DFT results

Si + Rb system (two neutral atoms in free space), lowest electronic state obtained, classical binary collision, repulsive part of the potential only, energy in the centre-of-mass frame by scalar-relativistic CCSD(T) (remark: not checked against measurements) -> diffusion cross section at 100 eV 4.01 Å², diffusion cross section at 300 eV 2.22 Å², diffusion cross section at 1000 eV 1.06 Å², diffusion cross section at 3000 eV 0.490 Å²
H + V system (two neutral atoms in free space), lowest electronic state obtained, classical binary collision, repulsive part of the potential only, energy in the centre-of-mass frame by scalar-relativistic LDA (remark: not checked against measurements) -> diffusion cross section at 100 eV 0.782 Å², diffusion cross section at 300 eV 0.354 Å², diffusion cross section at 1000 eV 0.113 Å², diffusion cross section at 3000 eV 0.0309 Å²
an isolated pair of neutral Ta and Bi atoms, lowest electronic state found, classical scattering by the repulsive part of the potential, by centre-of-mass energy by scalar-relativistic MP2 (remark: not checked against measurements) -> diffusion cross section at 100 eV 6.05 Å², diffusion cross section at 300 eV 3.95 Å²
As + Cd system (two neutral atoms in free space), lowest electronic state obtained, classical binary collision, repulsive part of the potential only, energy in the centre-of-mass frame by scalar-relativistic PBE0 (remark: not checked against measurements) -> diffusion cross section at 100 eV 4.54 Å², diffusion cross section at 300 eV 2.93 Å², diffusion cross section at 1000 eV 1.63 Å², diffusion cross section at 3000 eV 0.851 Å²
an isolated pair of neutral O and Cd atoms, lowest electronic state found, classical scattering by the repulsive part of the potential, by centre-of-mass energy by scalar-relativistic CCSD(T) (remark: not checked against measurements) -> diffusion cross section at 100 eV 2.87 Å², diffusion cross section at 300 eV 1.69 Å², diffusion cross section at 1000 eV 0.857 Å², diffusion cross section at 3000 eV 0.392 Å²
Co + Kr system (two neutral atoms in free space), lowest electronic state obtained, classical binary collision, repulsive part of the potential only, energy in the centre-of-mass frame by scalar-relativistic r2SCAN (remark: not checked against measurements) -> diffusion cross section at 100 eV 3.75 Å², diffusion cross section at 300 eV 2.36 Å², diffusion cross section at 1000 eV 1.31 Å², diffusion cross section at 3000 eV 0.663 Å²
C + Te system (two neutral atoms in free space), lowest electronic state obtained, classical binary collision, repulsive part of the potential only, energy in the centre-of-mass frame by scalar-relativistic PBE0 (remark: not checked against measurements) -> diffusion cross section at 100 eV 2.98 Å², diffusion cross section at 300 eV 1.67 Å², diffusion cross section at 1000 eV 0.790 Å², diffusion cross section at 3000 eV 0.340 Å²
Si + K system (two neutral atoms in free space), lowest electronic state obtained, classical binary collision, repulsive part of the potential only, energy in the centre-of-mass frame by scalar-relativistic r2SCAN (remark: not checked against measurements) -> diffusion cross section at 100 eV 3.40 Å², diffusion cross section at 300 eV 1.82 Å², diffusion cross section at 1000 eV 0.781 Å², diffusion cross section at 3000 eV 0.334 Å²
Ar + Br system (two neutral atoms in free space), lowest electronic state obtained, classical binary collision, repulsive part of the potential only, energy in the centre-of-mass frame by scalar-relativistic ωB97M-V (remark: not checked against measurements) -> diffusion cross section at 100 eV 4.11 Å², diffusion cross section at 300 eV 2.40 Å², diffusion cross section at 1000 eV 1.14 Å², diffusion cross section at 3000 eV 0.551 Å²
F + Rb system (two neutral atoms in free space), lowest electronic state obtained, classical binary collision, repulsive part of the potential only, energy in the centre-of-mass frame by scalar-relativistic ωB97M-V (remark: not checked against measurements) -> diffusion cross section at 100 eV 2.76 Å², diffusion cross section at 300 eV 1.66 Å², diffusion cross section at 1000 eV 0.812 Å², diffusion cross section at 3000 eV 0.363 Å²
He + Rb system (two neutral atoms in free space), lowest electronic state obtained, classical binary collision, repulsive part of the potential only, energy in the centre-of-mass frame by scalar-relativistic PBE0 (remark: not checked against measurements) -> diffusion cross section at 100 eV 1.69 Å², diffusion cross section at 300 eV 0.792 Å², diffusion cross section at 1000 eV 0.288 Å², diffusion cross section at 3000 eV 0.0998 Å²
S + Mn system (two neutral atoms in free space), lowest electronic state obtained, classical binary collision, repulsive part of the potential only, energy in the centre-of-mass frame by scalar-relativistic MP2 (remark: not checked against measurements) -> diffusion cross section at 100 eV 2.97 Å², diffusion cross section at 300 eV 1.80 Å², diffusion cross section at 1000 eV 0.898 Å², diffusion cross section at 3000 eV 0.413 Å²
Cl + Cr system (two neutral atoms in free space), lowest electronic state obtained, classical binary collision, repulsive part of the potential only, energy in the centre-of-mass frame by scalar-relativistic MP2 (remark: not checked against measurements) -> diffusion cross section at 100 eV 3.11 Å², diffusion cross section at 300 eV 1.85 Å², diffusion cross section at 1000 eV 0.921 Å², diffusion cross section at 3000 eV 0.421 Å²
an isolated pair of neutral F and Kr atoms, lowest electronic state found, classical scattering by the repulsive part of the potential, by centre-of-mass energy by scalar-relativistic Hartree-Fock (remark: not checked against measurements) -> diffusion cross section at 100 eV 2.72 Å², diffusion cross section at 300 eV 1.65 Å², diffusion cross section at 1000 eV 0.796 Å², diffusion cross section at 3000 eV 0.356 Å²
Cd + Sb system (two neutral atoms in free space), lowest electronic state obtained, classical binary collision, repulsive part of the potential only, energy in the centre-of-mass frame by scalar-relativistic ωB97M-V (remark: not checked against measurements) -> diffusion cross section at 100 eV 5.45 Å², diffusion cross section at 300 eV 3.58 Å², diffusion cross section at 1000 eV 2.02 Å², diffusion cross section at 3000 eV 1.10 Å²
an isolated pair of neutral K and Re atoms, lowest electronic state found, classical scattering by the repulsive part of the potential, by centre-of-mass energy by scalar-relativistic CCSD(T) (remark: not checked against measurements; less sure, as one determinant describes the pair poorly) -> diffusion cross section at 100 eV 4.26 Å², diffusion cross section at 300 eV 2.65 Å², diffusion cross section at 1000 eV 1.45 Å²
an isolated pair of neutral B and As atoms, lowest electronic state found, classical scattering by the repulsive part of the potential, by centre-of-mass energy by scalar-relativistic r2SCAN (remark: not checked against measurements) -> diffusion cross section at 100 eV 2.11 Å², diffusion cross section at 300 eV 1.13 Å², diffusion cross section at 1000 eV 0.516 Å², diffusion cross section at 3000 eV 0.206 Å²
N + S system (two neutral atoms in free space), lowest electronic state obtained, classical binary collision, repulsive part of the potential only, energy in the centre-of-mass frame by scalar-relativistic MP2 (remark: not checked against measurements) -> diffusion cross section at 100 eV 2.00 Å², diffusion cross section at 300 eV 1.10 Å², diffusion cross section at 1000 eV 0.446 Å², diffusion cross section at 3000 eV 0.174 Å²
an isolated pair of neutral As and Ir atoms, lowest electronic state found, classical scattering by the repulsive part of the potential, by centre-of-mass energy by scalar-relativistic ωB97M-V (remark: not checked against measurements) -> diffusion cross section at 100 eV 4.67 Å², diffusion cross section at 300 eV 3.08 Å², diffusion cross section at 1000 eV 1.75 Å², diffusion cross section at 3000 eV 0.975 Å²
pair of neutral Re atoms in vacuum, lowest electronic state obtained, classical binary collision, repulsive part of the potential only, energy in the centre-of-mass frame by scalar-relativistic r2SCAN (remark: not checked against measurements) -> diffusion cross section at 100 eV 5.03 Å², diffusion cross section at 300 eV 3.49 Å², diffusion cross section at 1000 eV 2.15 Å², diffusion cross section at 3000 eV 1.28 Å²
B + Mo system (two neutral atoms in free space), lowest electronic state obtained, classical binary collision, repulsive part of the potential only, energy in the centre-of-mass frame by scalar-relativistic MP2 (remark: not checked against measurements) -> diffusion cross section at 100 eV 2.35 Å², diffusion cross section at 300 eV 1.34 Å², diffusion cross section at 1000 eV 0.609 Å², diffusion cross section at 3000 eV 0.260 Å²
O + Y system (two neutral atoms in free space), lowest electronic state obtained, classical binary collision, repulsive part of the potential only, energy in the centre-of-mass frame by scalar-relativistic MP2 (remark: not checked against measurements) -> diffusion cross section at 100 eV 2.57 Å², diffusion cross section at 300 eV 1.60 Å², diffusion cross section at 1000 eV 0.780 Å²
an isolated pair of neutral Tc and Au atoms, lowest electronic state found, classical scattering by the repulsive part of the potential, by centre-of-mass energy by scalar-relativistic LDA (remark: not checked against measurements) -> diffusion cross section at 100 eV 5.11 Å², diffusion cross section at 300 eV 3.40 Å², diffusion cross section at 1000 eV 2.02 Å², diffusion cross section at 3000 eV 1.14 Å²
an isolated pair of neutral Rb and Au atoms, lowest electronic state found, classical scattering by the repulsive part of the potential, by centre-of-mass energy by scalar-relativistic CCSD(T) (remark: not checked against measurements) -> diffusion cross section at 100 eV 5.18 Å², diffusion cross section at 300 eV 3.37 Å², diffusion cross section at 1000 eV 1.94 Å², diffusion cross section at 3000 eV 1.06 Å²
C + In system (two neutral atoms in free space), lowest electronic state obtained, classical binary collision, repulsive part of the potential only, energy in the centre-of-mass frame by scalar-relativistic Hartree-Fock (remark: not checked against measurements) -> diffusion cross section at 100 eV 2.74 Å², diffusion cross section at 300 eV 1.55 Å², diffusion cross section at 1000 eV 0.749 Å², diffusion cross section at 3000 eV 0.326 Å²
S + Pb system (two neutral atoms in free space), lowest electronic state obtained, classical binary collision, repulsive part of the potential only, energy in the centre-of-mass frame by scalar-relativistic r2SCAN (remark: not checked against measurements) -> diffusion cross section at 100 eV 4.48 Å², diffusion cross section at 300 eV 2.76 Å², diffusion cross section at 1000 eV 1.49 Å², diffusion cross section at 3000 eV 0.753 Å²
an isolated pair of neutral Te and Re atoms, lowest electronic state found, classical scattering by the repulsive part of the potential, by centre-of-mass energy by scalar-relativistic ωB97M-V (remark: not checked against measurements) -> diffusion cross section at 100 eV 5.77 Å², diffusion cross section at 300 eV 3.74 Å², diffusion cross section at 1000 eV 2.14 Å², diffusion cross section at 3000 eV 1.20 Å²
an isolated pair of neutral Si and Cs atoms, lowest electronic state found, classical scattering by the repulsive part of the potential, by centre-of-mass energy by scalar-relativistic ωB97M-V (remark: not checked against measurements) -> diffusion cross section at 100 eV 4.71 Å², diffusion cross section at 300 eV 2.65 Å², diffusion cross section at 1000 eV 1.30 Å², diffusion cross section at 3000 eV 0.609 Å²
Ga + Cd system (two neutral atoms in free space), lowest electronic state obtained, classical binary collision, repulsive part of the potential only, energy in the centre-of-mass frame by scalar-relativistic LDA (remark: not checked against measurements) -> diffusion cross section at 100 eV 4.43 Å², diffusion cross section at 300 eV 2.85 Å², diffusion cross section at 1000 eV 1.54 Å², diffusion cross section at 3000 eV 0.819 Å²
an isolated pair of neutral F and Si atoms, lowest electronic state found, classical scattering by the repulsive part of the potential, by centre-of-mass energy by scalar-relativistic CCSD(T) (remark: not checked against measurements) -> diffusion cross section at 100 eV 2.08 Å², diffusion cross section at 300 eV 1.17 Å², diffusion cross section at 1000 eV 0.478 Å², diffusion cross section at 3000 eV 0.191 Å²
an isolated pair of neutral Si and Co atoms, lowest electronic state found, classical scattering by the repulsive part of the potential, by centre-of-mass energy by scalar-relativistic PBE0 (remark: not checked against measurements) -> diffusion cross section at 100 eV 2.82 Å², diffusion cross section at 300 eV 1.72 Å², diffusion cross section at 1000 eV 0.849 Å², diffusion cross section at 3000 eV 0.391 Å²
pair of neutral Os atoms in vacuum, lowest electronic state obtained, classical binary collision, repulsive part of the potential only, energy in the centre-of-mass frame by scalar-relativistic ωB97M-V (remark: not checked against measurements) -> diffusion cross section at 100 eV 5.13 Å², diffusion cross section at 300 eV 3.57 Å², diffusion cross section at 1000 eV 2.19 Å², diffusion cross section at 3000 eV 1.30 Å²